DFT results

[r²SCAN+rVV10] NiPt2B3 in C2/m, #12: formation energy = -0.16 eV atom⁻¹